Simulation summary

Crystal  Symmetry  Case  Method  Ionization potential [eV]
beta-Si3N4  P63/m  (0001) surface, 5.8 Å film  DFT (PBEsol)  6.2